Simulation summary

[r2SCAN+rVV10] amorphous InGaZnO4 with an OH coverage of 6.9 nm⁻², etch step *Zn + *OH + HF(g) + HF(g) → *Zn-F + HF(g) + H2O(g) (HF turning OH into H2O, with a second HF as the proton's relay, with its F going to Zn), 1.16 nm² cell (remark: one patch of a glass that a learned potential made; the surface is metastable, as it has a lower form): bond distance of the new Zn–F bond in the final state = 1.94 Å